DFT results

Sr2Zn4In3Ge [C222], substitutional Pb on the In site (4-fold site), 1 in 9; PBEsol; energy of substitution 0.20 eV
In4Se3S [P2/m], two-dimensional crystal, 2 layers; r2SCAN+rVV10; electron affinity (EA) 4.43 eV